Simulation summary

HISS predicts that an O vacancy near the interface of amorphous Al2O3 on β-Ga2O3(-201) (5.0 Å into the amorphous Al2O3 from interface 1) (remark: one site in one model; shallow levels aren't counted; a lower structure may be missing) has a thermodynamically stable charge state with Fermi level at the valence band edge of β-Ga2O3 of 2 e and a favoured charge state q at EF = E_CBM of β-Ga2O3 of 0.00 e.
HSE06 hybrid DFT predicts that a vacant oxygen site near the boundary between amorphous SiO2 and the (-201) face of β-phase Ga2O3 (1.0 Å into the β-Ga2O3 from interface 1) (remark: one site in one model; shallow levels aren't counted) has a thermodynamically stable charge state with Fermi level at the valence band edge of β-Ga2O3 of 2 e and a favoured charge state q at EF = E_CBM of β-Ga2O3 of 0.00 e.